Computed values

Task: estimate the HSE06 result for a bromine atom occupying an oxygen lattice site (BrO) in normal spinel Al2MgO4.
Answer: nearest-neighbour Br–Al distance, charge state +2 2.46 angstrom, off-center displacement of Br (charge state +2) 0.63 angstrom, nearest-neighbour Br–Al distance, charge state +1 2.37 angstrom and off-center displacement of Br (charge state +1) 0.52 angstrom